DFT results

MgSnN2 [Pna21], (210) surface; DFT (r2SCAN) (remark: may be polar); γ_surf: 1.88 J m⁻²
rhombohedral Co3RhSn3Ge3Te6 [R3], (10-11) surface, without spin polarization; DFT (r2SCAN); γ_surf: 0.70 J m⁻²
monoclinic Na2BiSbSe4 [C2], (0 0 1) surface; DFT (r2SCAN); γ_surf: 0.23 J m⁻²
orthorhombic CuBe3BS5 [C2221], (1 1 1) surface; DFT (r2SCAN) (remark: may be polar); γ_surf: 0.72 J m⁻²
cubic IrPSe [P213], (1 1 0) surface; r2SCAN+rVV10; γ_surf: 2.09 J m⁻²
monoclinic Nd3MoCr2B12 [C2/m], (1 3 3) surface; DFT (r2SCAN); γ_surf: 2.23 J m⁻²
monoclinic La2FeRhO6 [P21/c], (1 1 2) surface; DFT (r2SCAN); γ_surf: 1.32 J m⁻²
monoclinic PbHgS [P21/m], (1 0 0) surface; r2SCAN+rVV10; γ_surf: 0.29 J m⁻²
hexagonal TiTaN2 [P63/mmc], (10-10) surface; DFT (PBEsol); γ_surf: 2.20 J m⁻²
tetragonal TbPbSn2 [P4/mmm], (2 1 2) surface; r2SCAN+rVV10; γ_surf: 0.67 J m⁻²
YThB5 [C2/c], (100) surface; DFT (r2SCAN); γ_surf: 1.82 J m⁻²
rhombohedral MnNi4Ga3 [R-3m], (01-15) surface; DFT (r2SCAN); γ_surf: 1.54 J m⁻²